{"compound": "amorphous In-Ga-Zn-O (In:Ga:Zn = 3:2:1)", "system": "Zn atom (bonded to 4 O; 3.59 Å from the defect) at an O vacancy (charge +2; the missing O was bonded to 1 In, 1 Ga and 1 Zn; nearest metals Ga at 2.2 Å, In at 2.5 Å, Zn at 2.6 Å, In at 3.1 Å and Ga at 3.5 Å)", "method": "r2SCAN meta-GGA", "remark": "such values missed their lab check; a learned potential made the glass", "quadrupole coupling C_Q of ⁶⁷Zn [MHz]": 15.9, "field-gradient asymmetry η": 0.25}
{"compound": "elementary step RuOF₄* → RuOF₃* + F* on Al-covered Ru(0001) with 13.8 preadsorbed Al atoms per nm²", "system": "slab cell with a surface area of 1.02 nm²", "method": "harmonic transition-state theory on r²SCAN+rVV10//rev-vdW-DF2", "remark": "the same calculation in rev-vdW-DF2 missed its lab check on clean surfaces' barriers; an adsorbed state may be short-lived; it may split as it lands; may be too fast, as any rise to the separated fragments isn't counted; further bonds break past the saddle", "log10 of the forward rate constant in s⁻¹ (200 °C)": 9.6, "log10 of the forward rate constant in s⁻¹ (300 °C)": 10.2, "log10 of the forward rate constant in s⁻¹ (400 °C)": 10.5}
{"compound": "amorphous-phase Ta₃N₅", "system": "reaction Ta-N + CH3OH → Ta-OCH3 + H-N of one molecule with one Ta-N bond, for cleavage of one 1.98 Å bond selected for a low transition-state energy, where the attacked Ta has 5 N neighbors and the departing N has 3 Ta neighbors, with angles of 95° and 159° to the bond at that N", "method": "r²SCAN+rVV10", "remark": "a learned potential made the glass; the attacked bond doesn't fully break", "zero-point correction to the reaction energy (from the free gas and the empty glass) [eV]": 0.10}
{"compound": "amorphous Ga-Zn mixed oxide with a molar Ga-to-Zn ratio of 1:5", "system": "Zn atom (bonded to 4 O; 3.15 Å from the defect) at an O vacancy (charge 0; the missing O was bonded to 1 Ga and 2 Zn; nearest metals Zn at 1.6 Å, Zn at 1.6 Å, Ga at 1.6 Å, Zn at 3.2 Å and Zn at 3.4 Å)", "method": "r2SCAN meta-GGA", "remark": "not checked against measurements; a learned potential made the glass; with the core hole its sign may differ", "initial-state Zn 1s binding-energy shift (relative to its element's mean in the defect-free film) [eV]": 0.23, "initial-state Zn 1s binding-energy shift (relative to the same atom without the defect) [eV]": 0.08}
{"compound": "Al vacancy in the interfacial region of pseudomorphic Al₀.₂₅Ga₀.₇₅N on GaN(0001)", "system": "6.1 Å into Al₀.₂₅Ga₀.₇₅N from interface 2, the N-polarity (0001̄) surface of GaN adjoining Al₀.₂₅Ga₀.₇₅N, 4 N first neighbours", "method": "HSE06 hybrid DFT", "remark": "one site in one model; this method missed its lab check", "isotropic N-14 hyperfine coupling of the atom with the most spin (charge state -2) [MHz]": 38.1}
{"compound": "transition state of the gas-phase silylation Co(acac)2 + SiH2Cl2 → Co(SiHCl2)(acac) + Hacac", "system": "quartet path; Hacac: acetylacetone (enol), acac: acetylacetonate", "method": "ωB97X-D3(BJ)", "magnitude of the imaginary frequency [cm-1]": 1260, "Co-H distance (additional bond between the two reactants) [Å]": 1.81, "Co-H Mayer bond order (additional bond between the two reactants)": 0.20, "total Hirshfeld charge on the first reactant's atoms [e]": 0.09, "net spin population on the first reactant's atoms": 2.90}
{"compound": "SiH2I2 adsorbed on Si-terminated CoSi2(111) precovered with 0.7 iPr-dad per nm²", "system": "1.49 nm² cell, iPr-dad: 1,4-diisopropyl-1,4-diazabutadiene", "method": "RPBE//rev-vdW-DF2", "remark": "the same calculation in rev-vdW-DF2 missed its lab check on clean surfaces", "adsorption energy (negative if bound) [eV]": 0.26}
{"compound": "exchange reaction MoBr₄(g) + BCl₃(g) → MoBr₃Cl(g) + BBrCl₂(g)", "method": "PW6B95-D3(BJ)//ωB97X-D3(BJ)", "remark": "not checked against measurements", "reaction enthalpy at 298 K [kJ/mol]": 20.2}
{"compound": "adsorbate-free Co(0001)", "system": "O atom (bonded to H, and to 3 Co of the surface) of intact adsorbed OH, surface coverage 1.19 nm⁻²", "method": "r²SCAN ΔSCF on r²SCAN+rVV10 geometries", "remark": "not checked against measurements", "core-level O 1s binding-energy shift (relative to O bonded to 2 H in gaseous H2O, after adding the adsorbate-free surface's work function) [eV]": -3.28, "initial-state part of the O 1s shift (relative to O bonded to 2 H in gaseous H2O, after adding the adsorbate-free surface's work function) [eV]": 1.67, "final-state (screening) part of the O 1s shift (relative to O bonded to 2 H in gaseous H2O, after adding the adsorbate-free surface's work function) [eV]": -4.95}
{"compound": "binding of H₄SiO₄ to [Ge(H₂SiO₄)(OH)₄]²⁻ in water to give [Ge(H₃SiO₄)₂(OH)₄]²⁻", "system": "ligand, in any protonation state: silicate", "method": "ωB97M-V/C-PCM//B3LYP-D4 with no outer waters", "remark": "not checked against measurements, and ωB97M-V/SMD's mean absolute error on binding constants is 9.3 log units", "log10 of the equilibrium constant at 25 °C": 7.1}
{"compound": "aluminium nitride", "system": "zirconium-oxygen pair (Zr_Al–O_N), charge 0, spin 1, about Cs symmetry, nucleus: Al with 1 O at 1.82 Å and 3 N at 1.85 to 1.88 Å, 3.21 Å from the atom with the most spin, mean of 2 alike", "method": "HSE06 hybrid DFT", "remark": "the ground state is unsure", "quadrupole coupling eQVzz/h of ²⁷Al [MHz]": 9.13, "field-gradient asymmetry η": 0.54, "net spin on the atom (in its Voronoi cell) [electrons]": 0.009, "net s spin on the atom (in its PAW sphere) [electrons]": 0.001, "net p spin on the atom (in its PAW sphere) [electrons]": 0.002, "net d spin on the atom (in its PAW sphere) [electrons]": 0.001}
{"compound": "3C-carborundum", "space_group": "F4̄3m", "system": "gold replacing silicon (Au_Si), 3C polytype, charge -2, spin 1/2, about Cs symmetry, nucleus: C with 4 Si at 1.87 to 1.91 Å, 2.92 Å from the atom with the most spin, mean of 2 alike", "method": "r²SCAN on HSE06 geometries", "remark": "in a test radical the isotropic part was over 25% off the all-electron value", "isotropic ¹³C hyperfine coupling a [MHz]": 17.7, "axial ¹³C hyperfine coupling b (A∥ = a + 2b) [MHz]": 3.19}